Calculations on Cs2NiRhS4 (space group P2/m) (m/n superlattice, m = 3, n = 3) with HISS yield a theoretical band gap of 0.00 eV.
Calculations on SrMgO4 (space group C2) with DD-r2SCANH yield a theoretical band gap of 6.52 eV.
Calculations on Rb2CuAuC4 (space group P4/mmm) (m/n superlattice, m = 3, n = 3) with r2SCAN+D3(BJ) yield a theoretical band gap of 2.00 eV.
With HSE06, we obtain for SrNi2Ge (space group R-3m) a theoretical band gap of 0.00 eV.
Calculations on an atomically thin sheet of NiTe (two monolayers stacked with a 180° twist, tellurium above deeper-lying tellurium) with vdW-DF2 yield a theoretical band gap of 0.00 eV.
With rSCAN, we obtain for ZrNbC (space group P3m1) (1 + 1 superlattice) a theoretical band gap of 0.00 eV.
Calculations on MnAlB (space group C2/m) with LDA yield a theoretical band gap of 0.00 eV.
With LDA, we obtain for an atomically thin sheet of Mg2Ga2S5 (bilayer, 0° twist, S over deeper-lying S) a theoretical band gap of 1.20 eV.